Calculated properties

compound & system & theory & remark & result \\
\hline
amorphous SiO₂ with 4.1 OH per nm² after the reaction O-H* + Ru(EtCp)(NC4H4) → O-Ru(EtCp)* + pyrrole & reaction Ru(EtCp)* + H2 → RuH* + EtCpH, 1.45 nm² cell & ωB97M-V//r2SCAN+rVV10 & not checked against measurements; one patch of a glass that a learned potential made; the precursor's own reaction is doubtful; the reference surface relaxed to a lower form; the slab has a lower form & reaction energy between isolated reactants and isolated products 3.88 eV; overall energy change from isolated reactants to isolated products (with annealing of the surface) 2.64 eV \\
amorphous HfO2 with 6.7 OH per nm² & tetrakis(dimethylamido)hafnium adsorbed on a full inhibitor layer of FC6H4NH2 (bound by FC6H4NH2 + OH* → C6H5NF* + H2O; 3.3 per nm²), less one molecule per cell,, 1.19 nm² cell & HSE06-D3(BJ)//r2SCAN+rVV10 & not checked against measurements; one patch of a glass that a learned potential made & non-dissociative adsorption energy (negative if bound) -1.31 eV \\